Calculated properties

EAM (force field) predicts that Ta7Mo (P4/mmm, tetragonal) has a bulk modulus of 198 GPa.
PBEsol gives BaIrGeO6 (P312, trigonal) ((0001) biaxial strain, ε = +2%) (remark: doubtful) an energy relative to the unstrained cell of 8.634 meV/atom and a mean in-plane stress, positive in tension of 4.955 GPa.
PBEsol gives CdSn3S3Se (R3m) a volume of 23 Å³ per atom.
r²SCAN gives In4AlN4As (R3m, rhombohedral) (-1.2% strain applied along the [0001] axis) a mean transverse strain of 0.316 %.
PBEsol gives ZnPbSSe (R3m, rhombohedral) a theoretical band gap of 0.0 eV.
AM05 gives V3Ta2Al (P4/mmm, tetragonal) a volume of 15 Å³ per atom.
PBEsol+DMFT predicts that Ca2MnS3 (C2/m, monoclinic) has a theoretical band gap of 2.2 eV.
HSE06 gives Co6LiZnGa4 (I4/mmm, tetragonal) ((100) biaxial strain, ε = -0.5%) a theoretical band gap of 0.0 eV.
PBEsol gives V5CoPb2 (P-4m2, tetragonal) a volume of 15 Å³ per atom.
r2SCAN+rVV10 gives VReSe4 (Cm, monoclinic) a density of states within about 0.2 eV of the Fermi level of 0.273 states/eV per atom.
r²SCAN predicts that TiPtCo2Si4 (Pm, monoclinic) has a density of 7.301 g/cm³, a mean distance to the nearest neighbour of 2.328 Å, a lattice constant a of 5.400 Å, a lattice constant b of 3.288 Å, a lattice constant c of 6.061 Å and a β of the conventional cell of 90.48 °.
r2SCAN+rVV10 gives Ti2Al7 (Fmmm, orthorhombic) a volume of 16 Å³ per atom.